Simulation summary

According to r2SCAN, the S_Si–N_Si pair in Si-I (lowest formation energy configuration for each q) has a lowest principal elastic dipole moment at charge 0 (positive sign: defect expands the lattice) of -20.0 eV, a middle principal value of the elastic dipole tensor P_ij at q = 0 (positive = expands the crystal) of -20.0 eV and a largest principal value of the elastic dipole tensor in charge state 0 (positive for lattice expansion) of -0.2 eV.
According to r²SCAN on r²SCAN+rVV10 geometries, a C atom (bonded to 3 H and N; one of 4 alike) of intact adsorbed SiH2(NMe2)2 on bare (111)-oriented copper surface (adsorbed at an areal density of 1.14/nm²) has a Bader charge on C in the ground state of 0.37 e and a full span of initial-state C 1s XPS shifts within the set of like atoms (highest − lowest) of 0.16 eV.